crystal & method & remark & shortest adatom–Cu bond length at the saddle point of the hop with the lowest activation energy [Å] & Δz from the clean surface's topmost atom, at the saddle point of the hop with the lowest activation energy [Å] & atoms-in-molecules (AIM) charge at the saddle point of the minimum-barrier hop [e] & Hirshfeld spin moment (absolute value) of the diffusing adatom at the top of the lowest hopping barrier [μB] \\
\hline
a single Ta adatom on Cu(100) under 3% of biaxial compression & r2SCAN+rVV10 & functionals disagree on its spin & 2.35 & 1.76 & 0.62 & 1.96 \\